Simulation summary

DFT (LDA) run on In1 Ti2 (space group Cmcm), Mg substitutional on In (Mg_In), on 1 of 12 sublattice sites (remark: doubtful: it includes the strain energy of another functional's geometry) finished: energy of substitution = 1.20 eV
DFT-PBEsol run on Au1 Pd4 Sc5 (space group P4/mmm), (110) facet, film thickness 9.2 Å finished: DOS within ~0.2 eV of E_F = 0.690 states/eV per atom
DFT-HSE06 run on AgF (space group P63/mmc) finished: calculated smallest direct gap = 2.077 eV; vs measured: AgF (Fm-3m): smallest direct gap 4.63 eV (single crystal, direct transition at zone centre)
WC run on zircon (ZrSiO₄), Be substitutional on Si (Be_Si), 25% Be substitution finished: calculated widest band gap in the vicinity of the Fermi level = 4.243 eV, calculated HOMO-LUMO energy gap ΔE_HL = 0.000 eV; vs measured: undoped ZrSiO4 (body-centred tetragonal, I41/amd): band gap 6.5 eV (approximate)
DFT-r2SCAN run on ScFeC2 (space group P4/nmm), (100) surface, 8.3 Å film finished: DOS within ~0.2 eV of E_F = 0.281 states/eV per atom, spin polarization P close to the Fermi level = 24.53 %, highest spin moment of any atom = 2.850 μB
DFT-r2SCAN run on Ni1 P1 Sc1 (space group Pnma), (001) facet, film thickness 3.5 Å finished: WF = 2.68 eV
HSE03 run on Sc2 Se3 (space group P2₁/m), (010) facet, film thickness 3.8 Å finished: calculated VBM–CBM gap = 2.57 eV; vs measured: bulk Sc2 Se3 (Fddd): band gap 2.13 eV
DFT-r2SCAN run on Cr2Co (space group I4/mmm), (001) surface, 11.1 Å film finished: WF = 5.12 eV
HSE06+BSE run on ordered Ga₀.₂Al₀.₈N (space group Immm) finished: binding energy E_b of the lowest-energy direct exciton = 0.370 eV, n(589 nm) with excitonic effects = 2.258
DFT-r2SCAN run on Ce1 P2 Rh2 Y1 (space group Pc) finished: formation energy = -1.39 eV atom⁻¹
r²SCAN+rVV10 run on MoCo3Si5 (space group P3m1) finished: V/N = 13.0 Å3/atom
DFT-r2SCAN run on Au1 Ru2 Y3 (space group P4/mmm) finished: DOS within ~0.4 eV of E_F = 0.476 states/eV per atom
DFT-r2SCAN run on Hf1 Mg1 Ni4 (space group F4̄3m), neutral H at an interstitial site (Hᵢ), 24-atom supercell finished: DOS within ~0.4 eV of E_F = 0.692 states/eV per atom
r²SCAN+rVV10 run on Al4 Co1 Ni2 (space group R3̄m), (0001) facet, film thickness 19.4 Å finished: surface energy = 1.95 J/m^2
DFT-PBEsol run on BaSn2O3 (space group C2) finished: calculated widest band gap in the vicinity of the Fermi level = 1.685 eV, calculated HOMO-LUMO energy gap ΔE_HL = 1.685 eV
PET-OMat-S (machine-learned potential) run on Ta10AlZn (space group C2/m) finished: bulk modulus B_0 = 175 GPa
DFT-r2SCAN run on VRh (space group P4/mmm), (110) surface, 15.3 Å film finished: DOS within ~0.2 eV of E_F = 1.020 states/eV per atom
r²SCAN+rVV10 run on Bi2 Br7 Cs1 (space group P1̄), neutral Br self-interstitial (Brᵢ), 40-atom supercell finished: total spin moment m_s of the cell = 1 μB, highest spin moment of any atom = 0.476 μB
DFT-HSE06 run on Cu2 Pd1 Ti2 (space group P4/nmm), (110) facet, film thickness 6.7 Å finished: WF = 4.44 eV
PET-OMat-S (machine-learned potential) run on Ni3Ti-type TiPd₃, Re substitutional on Ti (Re_Ti) (site 2 of 2), on 1 of 12 sublattice sites finished: energy of substitution = 3.77 eV
PET-MAD-S 1.6 (machine-learned potential) run on Pt5 S5 Se3 Te2 (space group P3m1), neutral Se antisite on the Te site (Se_Te) (site 2 of 2), relative to the pure elements, supercell of 45 atoms (remark: doubtful: it includes the strain energy of another functional's geometry) finished: formation energy E_f = -0.29 eV
HSE12s+SOC run on OsTlOCl4, P substituting for O in a sheet, 1 in 4 finished: WF = 7.00 eV
DFT-r2SCAN run on Bi1 O4 Pd2 (space group P1̄), Pb substitutional on Pd (Pb_Pd) (site 3 of 4), on 1 of 8 sublattice sites finished: DOS within ~0.4 eV of E_F = 0.157 states/eV per atom
DFT-PBEsol run on In4 O12 Sn3 (space group P1) finished: formation energy = -1.70 eV atom⁻¹